First-principles data

r²SCAN gives KO8P2Sb in R-3, No. 148 a closest P–O contact distance of 1.48 Å, a closest Sb–O contact distance of 1.96 Å and a closest K–O contact distance of 2.94 Å. r²SCAN predicts that C4FeSc3 in Immm, No. 71 has a C–C nearest-neighbor distance of 1.45 Å, a closest Fe–C contact distance of 2.08 Å and a closest Sc–C contact distance of 2.36 Å. r²SCAN gives Hg2O7Sb2 pyrochlore a closest Sb–O contact distance of 1.98 Å and a closest Hg–O contact distance of 2.25 Å. r²SCAN predicts that BaGd2O5Pt in P4/mbm, No. 127 has a closest Pt–O contact distance of 2.01 Å, a closest Gd–O contact distance of 2.25 Å and a closest Ba–O contact distance of 2.95 Å. r²SCAN gives RbUO3Cl in P21/m a closest U–O contact distance of 1.81 Å, a closest Rb–O contact distance of 2.85 Å and a closest O–Cl contact distance of 2.96 Å. r²SCAN predicts that Ba2CaO6Pd3 in Fmmm, No. 69 has a closest Pd–O contact distance of 2.03 Å, a closest Ca–O contact distance of 2.37 Å and a closest Ba–O contact distance of 2.76 Å. r²SCAN predicts that O3SrZr in Imma, No. 74 has a closest Zr–O contact distance of 2.10 Å and a closest Sr–O contact distance of 2.50 Å. r²SCAN predicts that Al2S4Sr in Fddd, No. 70 has a closest Al–S contact distance of 2.24 Å and a closest Sr–S contact distance of 3.11 Å. r²SCAN gives AsPRh in P21/c, No. 14 a closest Rh–P contact distance of 2.33 Å and a closest As–P contact distance of 2.35 Å. r²SCAN predicts that O8Ru3Ti in Immm, No. 71 has a closest Ru–O contact distance of 1.90 Å and a closest Ti–O contact distance of 1.93 Å. r²SCAN predicts that Al3BC in P63/mmc, No. 194 has a closest Al–C contact distance of 2.00 Å and a closest Al–B contact distance of 2.19 Å. r²SCAN predicts that Ca4O19Ta6 in I23, No. 197 has a closest Ta–O contact distance of 1.95 Å and a closest Ca–O contact distance of 2.26 Å.